With r²SCAN+D3(BJ), we obtain for the Br<sub>Te</sub> defect (site 3 of 4) in MoW<sub>3</sub>Te<sub>8</sub> (space group Pmm2, orthorhombic) (sublattice concentration 1/16) an a of 3.527 Å, a lattice parameter b of 14.20 Å, a lattice parameter c of 6.076 Å, an average bond length at the dopant site (3 nearest neighbors) of 2.617 Å and a ΔV<sub>atom</sub>/V<sub>atom</sub> of -0.532 %.
With GGA-PBEsol, we obtain for Ge substituting for P (4-fold site) in WP2 (space group Cmc21) (1 in 24) an a of 3.152 Å, a lattice parameter b of 11.17 Å, a lattice parameter c of 4.966 Å, a d<sub>avg</sub> (doped site to nearest atom) of 2.270 Å and a ΔV<sub>atom</sub>/V<sub>atom</sub> of 0.632 %.